Simulation summary

Within DFT (r2SCAN), the Y-Lu-Au compound YLuAu6 (Pmm2) is found to have an E_form of -0.76 eV per atom.

Within AM05, Al5Sb3Se3 (Pmm2) (remark: doubtful: it includes the strain energy of another functional's geometry) is found to have an E_form of -0.36 eV per atom.

AgSbH6 (Fm-3m) was studied in rSCAN (remark: doubtful: it includes the strain energy of another functional's geometry), where its E_form equals 0.40 eV per atom.

Within DFT (r2SCAN), AgHg2AlS4 (Ama2) is found to have an E_form of -0.49 eV per atom.

Within DFT (r2SCAN), the Co-Au-Ag-In compound CoAu2AgIn (P3m1) is found to have an E_form of 0.08 eV per atom.

Within OFR2, tungsten molybdenum niobium carbide (WMo2NbC4) (Imm2) (remark: doubtful: it includes the strain energy of another functional's geometry) is found to have an E_form of -0.26 eV per atom.

Within hybrid DFT (HSE06), LaCrSe3 (Pnma) (remark: doubtful: it includes the strain energy of another functional's geometry) is found to have an E_form of -1.58 eV per atom.

Within hybrid DFT (HSE06), SrCaIrAuIn4 (P1) is found to have an E_form of -0.54 eV per atom.

Within r2SCAN+D3(BJ), Ga4Ge4TeS3 (Pm) is found to have an E_form of -0.45 eV per atom.

Within MACE-MPA-0 (machine-learned potential), the Zr-Ti-Mn-V compound Zr4Ti7MnV4 (I4mm) is found to have an E_form of 0.05 eV per atom.

the Pd-Ni-Au-Sn compound Pd2NiAu3Sn6 (C2/m) was studied in DFT (LDA) (remark: doubtful: it includes the strain energy of another functional's geometry), where its E_form equals -0.36 eV per atom.

thorium copper phosphide (ThCu2P2) (P-3m1) was studied in SevenNet-l3i5 (machine-learned potential), where its E_form equals -0.78 eV per atom.

the La-Y-Au compound La4YAu5 (P4/mmm) was studied in BEEF-vdW (remark: doubtful: it includes the strain energy of another functional's geometry), where its E_form equals -0.79 eV per atom.

Within r2SCAN+D3(BJ), vanadium tin platinum sulfide (VSnPtS6) (Cm) (remark: doubtful: it includes the strain energy of another functional's geometry) is found to have an E_form of -0.65 eV per atom.

A freestanding sheet of Mo2Se3Te (Pm) (thickness 1 layer) was studied in HSE06+D3(BJ) (remark: doubtful: it includes the strain energy of another functional's geometry), where its E_form equals -0.39 eV per atom.

Rh2CoCu2Al5 (Amm2) was studied in DFT-PBEsol, where its E_form equals -0.63 eV per atom.

the Ni-Au-Cu compound NiAu4Cu2 (I4/mmm) was studied in WC (remark: doubtful: it includes the strain energy of another functional's geometry), where its E_form equals 0.04 eV per atom.

Si2C (disilicon carbide) (P2/m) was studied in DFT (r2SCAN), where its E_form equals 0.16 eV per atom.

Within DFT-PBEsol, MgHf4Zn (P4/mmm) is found to have an E_form of -0.07 eV per atom.

Within hybrid DFT (HSE06), cementite-type Cr3C (remark: doubtful: it includes the strain energy of another functional's geometry) is found to have an E_form of 0.72 eV per atom.

the La-Ag-Au compound La3AgAu (Cmcm) was studied in r2SCAN+D3(BJ)-ATM, where its E_form equals -0.43 eV per atom.

Within PET-OMat-S (machine-learned potential), the Fe-Rh-Ni compound FeRhNi2 (I4/mmm) is found to have an E_form of -0.04 eV per atom.

wurtzite-stannite Ag2HgSnS4 was studied in DFT (r2SCAN), where its E_form equals -0.31 eV per atom.

Within DFT-PBEsol, Sr4Ag2Cu2Bi3As (Imm2) is found to have an E_form of -0.59 eV per atom.

Pt4Bi3SbSe4 (Cm) was studied in DFT (LDA) (remark: doubtful: it includes the strain energy of another functional's geometry), where its E_form equals -0.27 eV per atom.

cesium calcium chloride (Cs2CaCl4) (I4/mmm) was studied in LAK (remark: doubtful: it includes the strain energy of another functional's geometry), where its E_form equals -2.58 eV per atom.

Nb2WSi6 (C222) was studied in DFT-PBEsol, where its E_form equals -0.57 eV per atom.

Within MACE-MPA-0 (machine-learned potential), the Ba-Pt-Zn-In compound BaPtZnIn (R3m) is found to have an E_form of -0.56 eV per atom.

barium indium telluride (Ba2InTe4) (P2_1/m) was studied in DFT-PBEsol, where its E_form equals -1.12 eV per atom.

Within PET-MAD-S 1.6 (machine-learned potential), the Mg-In-Ga compound Mg6InGa5 (C2/m) is found to have an E_form of -0.13 eV per atom.

Within DFT (r2SCAN), Al3B2P5 (Imm2) is found to have an E_form of -0.44 eV per atom.

Within PET-OMat-S (machine-learned potential), zirconium titanium tantalum germanide (ZrTi3Ta2Ge4) (Amm2) is found to have an E_form of -0.62 eV per atom.